Computed values

Crystal  Space group  System  Method  Remark  Result
α-cristobalite SiO2(101) with 4.9 single silanols per nm²  -  band of the bend of OH bonded to Si (mixed with the Si-O stretch of OH bonded to Si; motion of the slab's own bonds; one mode per cell) at the reacting site before the step O-SiMe3* + SiH(NMe2)3 → O-SiH(NMe2)2* + SiMe3(NMe2) (earlier: SiMe3(NMe2) binds at O-H and loses NMe2 as HNMe2), 1.6 nm² cell  PBEsol  not checked against measurements  infrared intensity (per cell, field normal to the surface) 5.2 km/mol
Ge-Ge bond cleavage in Ge(GeH3)(OH)2-GeH3 (a cluster model of germanium) by OH⁻ in aqueous solution  -  no added explicit waters, c(etchant) = 1 mol dm⁻³, via an associative pathway  ωB97M-V/SMD//B3LYP-D4  this method missed its lab check; with so few waters the separated reactants lie too high, so the etchant seems too reactive  electronic energy of the reactant complex relative to the separated reactants -55.9 kJ/mol; electronic energy of the first transition state relative to the separated reactants (Ge-O forms and H transfer) -30.7 kJ/mol; electronic energy of the first intermediate relative to the separated reactants (adduct) -54.5 kJ/mol; electronic energy of the second transition state relative to the separated reactants (Ge-Ge breaks) -33.4 kJ/mol; electronic energy of the second intermediate relative to the separated reactants (with the bond broken and a new group on the center) -38.7 kJ/mol; electronic energy of the third transition state relative to the separated reactants (H transfer) 6.6 kJ/mol
sphalerite (zinc sulphide)  -  Cu on the Zn site (Cu_Zn), total magnetization (μB): 1 for q = 0, 0 for q = -1  HISS  such values missed their lab check  relaxation energy (charge 0, from the geometry of charge -1) 0.28 eV; Huang Rhys factor (charge 0, from the geometry of charge -1) 10; effective phonon energy (charge 0, along the 0/-1 configuration coordinate) 24 meV; relaxation energy (charge -1, from the geometry of charge 0) 0.29 eV; Huang Rhys factor (charge -1, from the geometry of charge 0) 10; effective phonon energy (charge -1, along the 0/-1 configuration coordinate) 25 meV
TaN (tantalum mononitride)  P-6m2  Mn impurity, Δμ_i ≤ 0 and vacancy E_f ≥ 0 as the only bounds on the rich limits, no limits from other compounds  r2SCAN  this method missed its lab check  equilibrium activation energy of diffusion by N vacancies, from its most stable site (Ta-rich) 9.58 eV; equilibrium activation energy of diffusion by N vacancies, from its most stable site (N-rich) 17.54 eV
amorphous HfO2 with 6.7 OH per nm², then with OH replaced by Cl at 0.8 per nm²  -  recoil ejection of HfCl from the surface, 14.72 eV center-of-mass recoil of HfCl along the outward normal, with its Hf atom 2.19 Å below the highest atom and 6 Hf-O bonds to the substrate, cell area 1.19 nm², T = 0 K, one trajectory  r2SCAN molecular dynamics  may be off, as the trajectory didn't conserve energy well; a learned potential made the glass  gain in potential energy (at 14.8 fs) 1.62 eV; gain in potential energy (at 29.8 fs) 3.21 eV; gain in potential energy (at 47.8 fs) 4.34 eV; gain in potential energy (at 68.8 fs) 6.29 eV; gain in potential energy (at 88.3 fs) 7.57 eV; gain in potential energy (at 116.8 fs) 8.11 eV
beta-ZrF4 (-111)  -  reaction Zr* + 4 F* + 4 HBr(g) → Zr vacancy + ZrBr4(g) + 4 HF(g) at a top Zr atom (originally bonded to 6 F), 1.80 nm² supercell  HSE06-D3(BJ)//r2SCAN+rVV10  r2SCAN+rVV10 missed its lab check on which materials etch  overall reaction energy per atom removed 2.82 eV
Mn_4/ML-MoTe2 (ML = monolayer)  -  minimum-energy piled-up or vertical arrangement  r2SCAN+rVV10  -  shortest Mn-Mn distance within the cluster 2.64 Å; shortest distance to a surface Te atom 2.74 Å; net Bader charge on the cluster 1.10 e; net Hirshfeld spin moment on the cluster 8.6 μB; adhesion energy against the free cluster frozen in this shape (positive if bound) 2.19 eV
hydroxylated (0001) slab of hexagonal La2O3 (OH coverage: 10.0 nm⁻²)  -  O atom (in C4H13HfN2O; bonded to H and Hf; accepting an H bond from O) of the adsorbed product of the step O-Hf(NMe2)3* + H2O → O-Hf(NMe2)2(OH)* + HNMe2 (earlier: Hf(NMe2)4 binds at O-H and loses NMe2 as HNMe2), surface coverage 0.83 nm⁻²  r2SCAN ΔSCF on r2SCAN+rVV10 geometries  its lab check passed, but had no case like this; one of several forms of this termination; the surface is metastable, as it has a lower form; the substrate's O line converged slowly; the product may have lower forms; a little less sure, as it converged slowly  core-level O 1s binding-energy shift (relative to the substrate's own line) 2.29 eV; final-state (screening) part of the O 1s shift (relative to the substrate's own line) 1.75 eV
(111) face of bare copper  -  ordered monolayer of the alcohol C10H5F17O (R-OH → RO* + ½ H2, R = 1H,1H,2H,2H-perfluorodecyl), Γ = 3.64 molecules nm⁻², 2/cell  optB88-vdW on rev-vdW-DF2 geometries  not checked against measurements  reaction energy per molecule (from the uncoated surface and the gas, negative if favourable) -1.39 eV
Ge  Fd-3m  cleavage through a sheet of Si on Ge sites in the (100) plane, 1.55 Si per nm² or 1 per 4 primitive cells of the plane, neutral cell, cut between atomic planes 1.42 Å apart  r2SCAN  -  traction (at a rigid opening of 0.25 Å) 15.5 GPa; traction (at a rigid opening of 0.45 Å) 23.3 GPa; traction (at a rigid opening of 0.56 Å) 24.9 GPa; traction (at a rigid opening of 0.65 Å) 24.0 GPa; traction (at a rigid opening of 0.9 Å) 22.4 GPa; traction (at a rigid opening of 1.4 Å) 13.4 GPa
pristine (010) surface of β-Ga2O3  -  ordered monolayer of the thiol C12H26S (R-SH → RS* + H*, R = dodecyl, H* on a surface anion), Γ = 2.91 molecules nm⁻², 2/cell  r2SCAN+rVV10 on rev-vdW-DF2 geometries  this kind of calculation missed its lab check; such changes were mostly too negative  change in work function on coating (the step in the vacuum level, with no band bending) -1.22 eV
gaseous CoI(CO)2  -  name: dicarbonyliodocobalt  G0W0@ωB97X-D3(BJ)//ωB97X-D3(BJ)  not checked against measurements  binding energy of occupied level 1 (counted from the highest, with levels of like energy grouped) 8.6 eV; binding energy of occupied level 2 (counted from the highest, with levels of like energy grouped) 8.9 eV; binding energy of occupied level 3 (counted from the highest, with levels of like energy grouped) 8.9 eV; binding energy of occupied level 4 (counted from the highest, with levels of like energy grouped) 9.0 eV; binding energy of occupied level 5 (counted from the highest, with levels of like energy grouped) 9.4 eV; binding energy of occupied level 6 (counted from the highest, with levels of like energy grouped) 9.6 eV
SnS-structured monolayer PbGeSSe with Ge and S uppermost and Pb and Se lowermost  -  zigzag-direction polar variant, lattice of the polar phase  LDA  not checked against measurements  energy relative to the polar form 161.62 meV per 4-atom cell
gaseous HfCl2(NEtMe)  -  name: dichloro(ethylmethylamido)hafnium  G0W0@ωB97X-D3(BJ)//ωB97X-D3(BJ)  not checked against measurements  binding energy of occupied level 19 (counted from the highest, with levels of like energy grouped) 24.5 eV; binding energy of occupied level 20 (counted from the highest, with levels of like energy grouped) 27.8 eV
surface reaction CH3CH(CH3)OH* → CH3C(CH3)OH* + H* over Ir(111) at a Me-amd coverage of 2.5 per nm²  -  1.61 nm² cell, Me-amd: N,N'-dimethylacetamidinate  harmonic transition-state theory on RPBE//rev-vdW-DF2  any barrier to entering the layer is left out; may be too fast, as any rise to the separated fragments isn't counted  log10 of the reaction probability per collision from the gas (300 °C, if the layer doesn't block it) -20.5
rutile GeO2, clean (110) surface  -  ordered monolayer of the amine C10H6F17N (R-NH2 → RNH2*, R = 1H,1H,2H,2H-perfluorodecyl)  r2SCAN+rVV10 on rev-vdW-DF2 geometries  this kind of calculation missed its lab check; sensitive to the slab's thickness  packing density with the lowest energy per molecule (out of 2.24, 2.8 and 3.74) 2.24 molecules/nm²
gaseous SnMe3I  -  name: iodotrimethyltin  binary-encounter-Bethe (BEB) theory on G0W0 levels//ωB97X-D3(BJ)  not checked against measurements  total electron-impact ionization cross section at 70 eV 19.5 Å²; total electron-impact ionization cross section at 100 eV 18.2 Å²; total electron-impact ionization cross section at 200 eV 13.6 Å²; total electron-impact ionization cross section at 500 eV 7.61 Å²; total electron-impact ionization cross section at 1000 eV 4.53 Å²
Ga-Zn-O in the amorphous phase (Ga:Zn at. ratio 1:2)  -  Zn atom (bonded to 4 O; 3.30 Å from the defect) at interstitial H (charge -1; as a hydroxyl; nearest metals Ga at 2.4 Å, Ga at 2.5 Å, Zn at 2.8 Å, Ga at 2.8 Å and Zn at 3.3 Å)  r2SCAN  not checked against measurements; a learned potential made the glass; it may ionize in a larger cell; metals trap two of the electrons, and in HSE06 such forms are almost never as stable as charge +1; includes a lasting rearrangement of the glass; without the cell's charged background, about 0.2 eV higher per unit of positive charge; with the core hole its sign may differ  initial-state Zn 1s binding-energy shift (relative to its element's mean in the defect-free film) -0.36 eV; initial-state Zn 1s binding-energy shift (relative to the same atom without the defect) -0.64 eV
I(ads) on Rh(111) predosed with F to 11.9 atoms per nm²  -  supercell area of 1.01 nm²  r2SCAN+rVV10//rev-vdW-DF2  the same calculation in rev-vdW-DF2 missed its lab check on clean surfaces; the slab's lower magnetic state isn't used  adsorption energy (negative if bound) -2.38 eV; change in adsorption energy from the clean surface (positive if weaker) 1.23 eV
substitutional C on an O site with added H near the amorphous Al2O3/amorphous InGaZnO4 interface  -  a-InGaZnO4 side of interface 1, d = 1.2 Å  TASK  one site in one model; one charge is only metastable; the glass itself may hold the carrier; the passivant doesn't stay bonded at the defect; includes a wider rearrangement of the stack; its depth differs with its charge; the same calculation in HSE06 missed its lab check  transition level above valence band of amorphous InGaZnO4 (+1/0) 2.79 eV
reaction Y(NCO)3(g) → Y(NCO)2(g) + NCO(g)  -  -  PBE0-D3(BJ)//ωB97X-D3(BJ)  not checked against measurements  bond dissociation energy at 0 K 5.21 eV
Sb_2 on clean RuO2(110)  -  lowest-energy geometry found, no chemical reaction with the support  PBEsol  the same calculation in r2SCAN+rVV10 missed its lab check; the slab's magnetism may be an artefact  binding energy per atom against isolated adatoms (positive if bound) 0.36 eV; energy to detach one atom as an isolated adatom 0.72 eV; binding energy per atom against free atoms (positive if bound) 3.48 eV
slab of GaN(10-10) with one NH2 adsorbed at each top-layer Ga site and one H at each top-layer N site  -  etch step *NH + HBr(g) → Br (held as an anion, near the surface but with no covalent bond to it) + *NH-H (HBr splitting its H-Br bond), cell area 0.99 nm²  r2SCAN+rVV10  the saddle covers only a later part of the step; the saddle may be that of another motion  N-H distance at the transition state (a bond that the reaction forms) 1.10 Å; Br-H distance at the transition state (a bond that the reaction breaks) 2.14 Å
pre-reactive complex for the protonolysis reaction NbI5 + H2O2 → Nb(OOH)I4 + HI in the gas phase  -  S = 0  PBE0-D3(BJ)//ωB97X-D3(BJ)  not checked against measurements  enthalpy at 298 K relative to the separated reactants -52.4 kJ/mol